Computed values

SSeSr4Te2 (Cmmm, #65) by HSE06 → formation energy referenced to the Cmmm phases of Sr4SSe3 and Sr4STe3 39.97 meV per atom